First-principles data

SnSi7 (space group Amm2), +2.25% uniaxial strain along [001] by B3PW91 → calculated Eg^dir 1.487 eV
ordered In₀.₂Ga₀.₈P₀.₆As₀.₄ (space group R3m), at 1.5 GPa by r²SCAN → calculated Eg^dir 1.254 eV
MgZnSnO4 (space group Imma) by DD-r²SCANH+SOC → calculated Eg^dir 5.266 eV
Bi1 Br1 Ca2 (space group R-3m), +2% uniaxial strain along [0001] by SOGGA11 → calculated Eg^dir 1.676 eV